{"compound": "monoclinic hafnium(IV) oxide", "space_group": "P2₁/c, #14", "system": "interstitial hydrogen atom (Hᵢ), net magnetization 1 μB (q = 0), 0 μB (q = -1)", "method": "DD-r²SCAN", "remark": "one charge is never the lowest (negative U); the host also self-traps holes; such values missed their lab check", "classical (Franck-Condon) emission energy for radiative hole capture at charge -1 [eV]": 1.43, "vertical photoionisation energy for hole release from charge state 0 [eV]": 5.27}
{"compound": "beta-Si3N4", "space_group": "P63/m", "system": "Hg on Si's site, net spin 2 μB at charge 0 and 1 μB at charge -1", "method": "HISS", "remark": "such values missed their lab check", "vertical transition energy for radiative electron capture, initial charge state 0 [eV]": 4.53, "vertical electron photoionization energy of the defect in charge state -1 [eV]": 6.04, "classical (Franck-Condon) emission energy for radiative hole capture at charge -1 [eV]": 0.59, "vertical photoionisation energy for hole release from charge state 0 [eV]": 2.10}
{"compound": "3C-carborundum", "space_group": "F4̄3m, #216", "system": "substitutional nickel impurity at the silicon site (Ni_Si), net magnetization 0 μB (q = +2), 1 μB (q = +1)", "method": "DD-r²SCAN", "remark": "such values missed their lab check", "vertical transition energy for radiative electron capture, initial charge state +2 [eV]": 2.14, "vertical photoionisation energy for hole release from charge state +2 [eV]": 0.46}
{"compound": "diamond cubic Si", "space_group": "Fd-3m", "system": "vacancy of Si next to interstitial F, net spin 0 μB at charge +1 and 1 μB at charge 0", "method": "HSE06", "remark": "such energies were too low in their lab check", "vertical transition energy for radiative electron capture, initial charge state +1 [eV]": 0.68, "vertical electron photoionization energy of the defect in charge state 0 [eV]": 0.96, "classical (Franck-Condon) emission energy for radiative hole capture at charge 0 [eV]": 0.18, "vertical photoionisation energy for hole release from charge state +1 [eV]": 0.46}
{"compound": "α-quartz silicon(IV) oxide", "space_group": "P3₂21, #154", "system": "gallium–hydrogen defect pair (Ga_Si–Hᵢ), M_tot = 1 μ_B at q = -1, M_tot = 0 μ_B at q = -2, metastable state at q = -1", "method": "DD-r²SCAN", "remark": "one charge is never the lowest (negative U); the pair isn't bound at some charges; such values missed their lab check", "vertical transition energy for radiative electron capture, initial charge state -1 [eV]": 0.32, "vertical electron photoionization energy of the defect in charge state -2 [eV]": 5.69, "classical (Franck-Condon) emission energy for radiative hole capture at charge -2 [eV]": 4.89, "vertical photoionisation energy for hole release from charge state -1 [eV]": 10.26}
{"compound": "wurtzite gallium mononitride", "system": "tin–vacancy defect pair (Sn_Ga–V_Ga), net magnetization 1 μB (q = -1), 0 μB (q = -2)", "method": "DD-r²SCAN", "remark": "such values missed their lab check", "vertical transition energy for radiative electron capture, initial charge state -1 [eV]": 0.80, "vertical electron photoionization energy of the defect in charge state -2 [eV]": 2.09, "classical (Franck-Condon) emission energy for radiative hole capture at charge -2 [eV]": 1.60, "vertical photoionisation energy for hole release from charge state -1 [eV]": 2.89}
{"compound": "monoclinic ZnGaInO4", "space_group": "P2/m", "system": "Tc substitutional on Ga, ordered cations, spin moment of 1 μB in the +3 charge state and 2 μB in the +2 charge state", "method": "HISS", "remark": "such values missed their lab check", "vertical transition energy for radiative electron capture, initial charge state +3 [eV]": 2.39, "vertical photoionisation energy for hole release from charge state +3 [eV]": 1.66}
{"compound": "monoclinic zirconium(IV) oxide", "system": "substitutional mercury impurity at the zirconium site (Hg_Zr), M_tot = 1 μ_B at q = +1, M_tot = 0 μ_B at q = 0, metastable state at q = +1", "method": "HSE06", "remark": "the host also self-traps holes; such energies were too low in their lab check", "classical (Franck-Condon) emission energy for radiative hole capture at charge 0 [eV]": 0.09, "vertical photoionisation energy for hole release from charge state +1 [eV]": 1.93}